Calculated properties

formula & space group & system & functional & remark & result & lab value \\
\hline
ErSCl & Pmmn & - & HSE06+D3 & - & density ρ 5.21 g cm⁻³; formation energy with respect to competing phases 25 meV atom⁻¹ & - \\
KZn4Sb3O12 & R3 & (3-1-21) surface & r²SCAN & - & E$_{surf}$ 1.22 J/m2 & - \\
Ba$_2$Ca$_2$Bi$_2$S & I4/mmm & - & G0W0 from r²SCAN (with r²SCAN's spin-orbit coupling added) & - & calculated lowest direct G₀W₀ quasiparticle gap including SOC 0.87 eV; lowest direct bandgap relative to the fundamental bandgap (one-shot GW with spin-orbit interaction) 0.00 eV & - \\
CuMg$_{14}$ZnO$_{16}$ & Cmmm & - & r²SCAN+U & the magnetic order is undecided & total magnetic moment per atom 0.03 μ_B/atom & - \\
Hf3AlN & Cmcm & - & Meep, on r²SCAN & - & WGP extinction ratio at 248 nm 27.2 dB; 248 nm transmittance as a wire-grid polarizer 44 % & - \\
Ag$_2$SO$_3$ & P2$_1$/c & (102) surface & r²SCAN & - & ionization potential 5.89 eV & - \\
LaCuTeS & P21/c & (11-1) surface & r²SCAN+rVV10 & - & E$_{surf}$ 0.67 J/m2 & - \\
LiHg$_3$ & P6$_3$/mmc & - & r²SCAN, intrinsic part, bands filled at 300 K & - & r2SCAN spin Hall conductivity with spin polarization parallel to the spin current 55 ħ/e S/cm; spin Hall conductivity (r2SCAN) 387 ħ/e S/cm & - \\
CuZn2AlS4 & I-42m & - & r²SCAN+rVV10 with independent particles and HSE06's gap, at long wavelengths & - & long-wavelength birefringence in the independent-particle approximation 0.008; n(0) (IPA) 2.32 & - \\
YPdAg & Cmcm & - & r²SCAN+rVV10 & - & net transport spin polarization along the majority-spin direction 0.00 %; r.m.s. velocity on the Fermi surface 5.55 10⁵ m/s; lowest plasma frequency ω$_p$ along any direction 3.62 eV; ρλ 16.7 10⁻¹⁶ Ω m²; (ρλ)_min (best transport axis) 15.0 10⁻¹⁶ Ω m²; ρλ figure of merit along the least favorable axis 19.9 10⁻¹⁶ Ω m² & - \\
Sc$_9$Al$_3$O$_2$ & P$\bar{3}$m1 & - & r²SCAN & - & modulus of elasticity in shear 58 GPa; Young modulus 143 GPa & - \\
Zr$_3$Ag$_4$Zn$_2$ & Cccm & - & r²SCAN & - & atomic volume 17.9 Å^3/atom & - \\
Co$_2$FeO$_4$ & P4$_1$22 & temperature: 300, grain: 50 & Boltzmann equation in PET-OMat, on a structure that the potential relaxed and DFT didn't & - & κ$_l$,avg (grain size 50 nm, 300 K, MLIP-BTE) 7.67 W/m-K & - \\
MgCd$_3$Te$_4$ & P$\bar{4}$3m & - & Boltzmann equation in r²SCAN+rVV10 & - & coherence fraction κ$_C$/(κ$_P$ + κ$_C$) at 300 K from r2SCAN BTE calculations 2.00 %; r2SCAN Boltzmann-transport lattice thermal conductivity anisotropy (highest/lowest direction) at 300 K 1.00; r2SCAN BTE phonon thermal conductivity κ$_{ph}$ in the direction of poorest heat conduction at 300 K 4.19 W/m-K; mean relative phonon linewidth at 300 K (BTE, r2SCAN) 1.80 %; average lattice thermal conductivity at 300 K (r2SCAN+rVV10) 4.19 W/m-K & - \\
Sr$_6$MgSn(BO$_3$)$_6$ & R$\bar{3}$ & - & r²SCAN & - & largest eigenvalue of κ$_{lat}$ (r2SCAN, phonon BTE, T = 300 K) 2.65 W/m-K & - \\
Zr2Cu & I4/mmm & - & r²SCAN & - & calculated energy gap 0.00 eV & band gap 0 eV (a metal, no gap) \\